DFT results

WZr4C5 (No. 166)
functional: PBEsol
volume: 12 Å³/atom

Nb4VN5 (C2/m)
functional: PET-OMat-S (machine-learned potential)
remark: not the ground state; without LO-TO splitting
top optical phonon: 583 cm-1

CaFeOS (No. 36)
functional: revTPSS
largest spin moment on one atom: 3.131 μB

SrMgS2 (No. 166), +1% uniaxial strain along [11-20]
functional: PBE
energy relative to the unstrained cell: 0.489 meV/atom
uniaxial stress, positive in tension: 0.739 GPa

Pt4CuAl3 (P3m1)
functional: PBEsol
density: 13.28 g/cm³
mean distance to the nearest neighbour: 2.546 Å
lattice constant a: 2.874 Å
lattice constant c: 16.17 Å
mean distance from the Cu site to its 12 nearest neighbours: 2.736 Å

Al3P2As (P3m1)
functional: PBE+D3(BJ)
lowest optical phonon at the zone centre (negative if imaginary): 75.54 cm⁻¹

HfNbV2O8 (No. 12)
functional: PBE
shortest distance from Nb to its first shell of neighbours: 1.987 Å
longest distance from Nb to its first shell of neighbours: 2.028 Å

Na6SbBi (P-6m2)
functional: PBE+D3(BJ)
energy of formation: -0.4 eV/atom

LiCdAuSn (No. 216), on the lattice of LiMgAuSn
functional: PBEsol
density of states within about 0.2 eV of the Fermi level: 0.232 states/eV per atom
mean Fermi velocity: 10.49 10⁵ m/s

CoMnV2O7 (C2)
functional: PBEsol
shortest distance from O to its first shell of neighbours: 1.679 Å
longest distance from O to its first shell of neighbours: 2.241 Å

Sc2PbSe4 (No. 62), on the lattice of Sc2PbS4
functional: PBE
mean distance to the nearest neighbour: 2.667 Å
mean distance from the Se site to its 3 nearest neighbours: 2.628 Å

In4GaSb3P2 (Imm2)
functional: PET-MAD-S 1.6 (machine-learned potential)
volume: 30 Å³/atom